Simulation summary

Crystal	Symmetry	Case	Method	Remark	Result
rock-salt TiC	Fm-3m	Se substituting for C, 1 in 27	r2SCAN	-	lattice constant a 4.364 Å; mean distance from the doped site to its 6 nearest neighbours 2.369 Å; change in volume per atom 2.512 %
Co5CuGa4(110) surface	P4/mmm	6.0 Å thin film	HSE06	-	net moment 0.8 μB/atom
LaIrO4	P2_1/c	-	r2SCAN	-	shortest distance between two atoms 1.928 Å
La2Pd6P	R-3m	-	HSE06	-	calculated band gap 0.0 eV
Cd3AlGa2Bi3Te3	Cm	-	HISS	-	energy of mixing from CdAlBiTe and CdGaBiTe in the R3m structure 1.398 meV/atom
SnVPtS6	Cm	-	PBEsol+DMFT	-	calculated band gap 0.0 eV
FrNa2Bi	-	(010) slab, approximately 8 Å thick, indexed in the ordered unit cell, with K on the outermost Na sites	PBEsol	-	electron affinity 1.9 eV
Nb3AsP2	Fdd2	-	PBEsol	-	lattice constant a 4.755 Å; lattice constant b 14.26 Å; lattice constant c 11.37 Å; density 7.162 g/cm³; mean distance to the nearest neighbour 2.531 Å; shortest distance between two atoms 2.518 Å
NpOBr	P4/nmm	-	rev-vdW-DF2	-	net moment 1.3 μB/atom
CaBi2O4	C2/m	-	PBEsol+D3(BJ)	doubtful: it includes the strain energy of another functional's geometry	energy of formation -1.9 eV/atom
CdSiN2(010) surface	Pna2_1	16.7 Å thin film	HSE06	-	calculated band gap 2.7 eV
DySI	Pmmn	-	r2SCAN+D3(BJ)	not the ground state	net moment 1.7 μB/atom